First-principles data

Crystal; Case; Method; Remark; Result
monoclinic P21/c Hf0.5Zr0.5O2 with 3.12% Ge substitution on the cation sublattice and 1.56% uncompensated vacancies on the O sublattice; stress-free, one quasi-random Zr16Hf15GeO63 cell; hybrid DFT (HSE06); not checked against measurements; "smallest of the three pseudocubic lattice parameters 5.134 angstrom; middle pseudocubic lattice parameter 5.196 angstrom; largest pseudocubic lattice parameter 5.317 angstrom"
amorphous In-Ga-Zn oxide (In:Ga:Zn = 1:3:6); "O atom (bonded to 1 In, 1 Ga and 2 Zn; 3.55 Å from the defect) at interstitial H (charge +1; as a hydroxyl; nearest metals Ga at 2.4 Å, In at 2.6 Å, In at 2.6 Å, Zn at 2.7 Å and Zn at 2.9 Å)"; DFT (r2SCAN); "such values missed their lab check; a learned potential made the glass"; "oxygen-17 quadrupolar coupling C_Q -2.55 MHz; quadrupolar asymmetry parameter η_Q 0.29"
a-InGaZnO4 obtained at a quenching rate of 3 K ps⁻¹; "Zn atom (neighbours O at 1.87, 1.98, 2.02 and 2.43 Å; H at 1.70 Å; nearest metal Zn at 2.80 Å; 1.7 Å from the defect) at an O vacancy holding one H (charge 0; as H on metal; the missing O was bonded to 2 In, 1 Ga and 1 Zn; nearest metals In at 1.6 Å, Ga at 2.3 Å, Zn at 2.3 Å, In at 2.4 Å and Ga at 3.4 Å)"; LAK on r2SCAN geometries; "a learned potential made the glass; it may ionize in a larger cell; this form is never the stable one in HSE06"; "s-projected atomic spin population (PAW sphere) 0.005 electrons; on-site p spin magnetisation within the PAW radius 0.009 electrons; d spin density integrated over the atom's PAW sphere 0.005 electrons"
4H-SiC; W-on-Si substitution (WSi), 4H polytype, charge +1, spin 1/2, on the quasi-cubic site of Si, about Cs symmetry, nucleus: Si with 4 C at 1.87 to 1.91 Å, 3.06 Å from the atom with the most spin, mean of 2 alike; r2SCAN on HSE06 geometries; the isotropic part lacks core polarization; "isotropic HFCC of ²⁹Si -18.6 MHz; A_dip(²⁹Si) (A∥ = A_iso + 2A_dip) -0.84 MHz"
O vacancy near the interface of SiO2 on the polar faces of GaN; 2.7 Å into the amorphous SiO2 from interface 2, the N face, (000-1), of GaN against SiO2, at a site bonded to 2 Si; hybrid DFT (HSE06); "one site in one model; not converged with the cell's size; this method missed its lab check"; defect effective U parameter centered on charge state +1 -1.47 eV
clean Mo(110); "C atom (bonded to 3 H and C; one of 2 alike) of intact adsorbed tricarbonyl(2,3-dimethylbutadiene)ruthenium, coverage 0.89 per nm²"; r2SCAN on r2SCAN+rVV10 geometries; "at best metastable, as a reacted form is lower; a charge-transfer final state, so the main line may lie higher"; "Bader charge of C with the core hole (hole charge included) -1.11 e; Bader electrons gained by the adsorbate upon core-hole creation (overestimates the charge transfer) 0.69"
gas-phase reaction CH3C(CH2)NCCH2 → CH3CCH2 + CH2CN; -; ωB97M(2)//PBE0-D3(BJ); not checked against measurements; 298 K enthalpy of reaction 278.6 kJ mol⁻¹
amorphous In-Ga-Zn-O (In:Ga:Zn = 10:1:1); "O atom (of a hydroxyl; neighbours In at 2.10 Å (which has 6 O), In at 2.20 Å (6 O), In at 2.27 Å (6 O); H at 1.037 Å; 1.04 Å from the defect) at interstitial H (charge +1; as a hydroxyl; nearest metals In at 2.5 Å, In at 2.6 Å, In at 2.8 Å, In at 2.9 Å and In at 2.9 Å)"; HSE06 ΔSCF on r2SCAN geometries; "a learned potential made the glass; the structure isn't a minimum in HSE06; includes a lasting rearrangement of the glass; without the cell's charged background, about 0.2 eV higher per unit of positive charge"; O 1s core-level shift (CLS) from the mean O binding energy in the pristine film 0.79 eV